1. Mn4NiCuSe8 (No. 216): r2SCAN local magnetic moment on Cu -0.18 μ_B, local magnetic moment on Ni -1.08 μ_B, local magnetic moment on Mn 3.77 μ_B
2. hexagonal La2O2S (P-3m1): HSE06 calculated electronic band gap 4.11 eV
3. In6IrBa2 (No. 164): r2SCAN (remark: elastically unstable) C11 34.0 GPa, C12 30.0 GPa, C13 39.2 GPa, C33 81.4 GPa, C44 15.7 GPa, C14 -11.4 GPa
4. GaSc2YO (No. 123): r2SCAN EFG V_zz (Y) -2.36 ×10²¹ V/m², electric field gradient asymmetry η at the yttrium nucleus 0.00, EFG V_zz (Sc) -3.64 ×10²¹ V/m², electric field gradient asymmetry η at the scandium nucleus 0.06, Sc quadrupolar coupling constant C_Q (absolute value) 19.3 MHz, frequency of the uppermost Sc NQR line 4.14 MHz
5. AgMnF5 (P-1): r2SCAN+U silver 4d density of states at the Fermi energy per eV per silver atom 0.91, manganese 3d density of states at the Fermi energy per eV per manganese atom 0.16, fluorine 2p density of states at the Fermi energy per eV per fluorine atom 0.078
6. BeTmCsSe3 (No. 11): r2SCAN+rVV10 shifted to the HSE06 gap refractive index (589 nm, 28° from c) 2.24, RI at 589 nm (vibration direction 51° from a) 2.35, refractive index along the b axis at 589 nm 2.38
7. V5O9 (No. 1): HSE06 calculated minimum direct band gap 1.44 eV; vs measured: V5O9 (P-1): band gap 0.2 eV
8. SnZnBaF6 (No. 143): HSE06 calculated minimum direct band gap 5.76 eV, calculated E_g (with SOC) 5.41 eV, calculated SOC-corrected minimum direct gap 5.73 eV